Task: estimate the PBEsol ΔSCF on r²SCAN+rVV10 geometries result for a C atom (in a molecule with no bond to the surface; bonded to O and Ru; C-O 1.17 Å, C-Ru 1.86 Å) of intact adsorbed tricarbonyl(1,3-cyclohexadiene)ruthenium on amorphous SiO2 surface at a coverage of 4.1 OH per nm² (surface coverage 0.69 nm⁻²) (remark: not checked against measurements; one small patch, and a learned potential made the glass; the surface is metastable, as it has a lower form).
Answer: core-level C 1s binding-energy shift (relative to C bonded to O and Ru in gaseous Ru(chd)(CO)3) -0.33 eV